SrMg(CO3)2 in R-3; DFT-HSE06; calculated minimum direct energy gap: 7.27 eV
cubic indium(III) oxide; r²SCANh; calculated minimum direct energy gap: 2.49 eV; calculated Eg (with SOC): 2.49 eV; crystal density: 7.11 g/cm³; decomposition energy ΔEd (compound minus competing phases): -537 meV/atom; vs measured: band gap = 2.8 eV (cubic, direct), band gap = 2.8 eV (cubic), density = 7.18 g/cm³ (bcc)